Computed values

As measured, SiO2 (quartz, P3121) has a band gap of 9.0 eV (approximate). With SCAN, we obtain for low cristobalite (silicon(IV) oxide) a theoretical energy band gap of 6.29 eV.

With PBEsol, we obtain for a sheet of MnFeP2S6 a theoretical energy band gap of 0.74 eV.

With vdW-DF-cx, we obtain for La2MnAlO6 (space group P4/mmm) (at 4 GPa) a theoretical energy band gap of 0.00 eV.

With rev-vdW-DF2, we obtain for CoNiI4 (space group C2/m) a theoretical energy band gap of 0.00 eV.